First-principles data

| crystal | space group | case | theory | remark | result | observed |
|---|---|---|---|---|---|---|
| zincblende SiGe | - | +2.4% (110) biaxial strain | PET-MAD-S 1.6 (machine-learned potential) | - | lowest optical phonon at the zone centre (negative if imaginary) 388.6 cm⁻¹ | - |
| AgLaOS | P3m1, no. 156 | - | DFT-HSE06 | - | calculated band gap 0.81 eV | - |
| InAg | P4/mmm, no. 123 | +3% (110) biaxial strain | PBEsol+D3(BJ) | - | density of states within about 0.2 eV of the Fermi level 0.348 states/eV per atom; mean Fermi velocity 11.92 10⁵ m/s | - |
| TiWSi4 | F222 | - | MS2 | - | volume 13.6 Å³/atom | - |
| AlP | P-6m2, no. 187 | - | DFT-r2SCAN | - | formation energy -0.13 eV/atom | AlP (F-43m): formation enthalpy = -166.5 kJ/mol (single crystal, 298 K) |
| orthorhombic Ti2La2O7 | Cmc21, no. 36 | -1.5% (010) biaxial strain | SevenNet-l3i5+D3(BJ) (machine-learned potential) | - | lowest optical phonon at the zone centre (negative if imaginary) 34.83 cm⁻¹ | - |
| CrMg6LiO8 | P4/mmm, no. 123 | - | PBEsol+U | - | largest spin moment on one atom 2.881 μB | - |
| MgZnAl4O8 | F-43m | - | DFT-PBE | doubtful: it includes the strain energy of another functional's geometry | formation energy -2.75 eV/atom | - |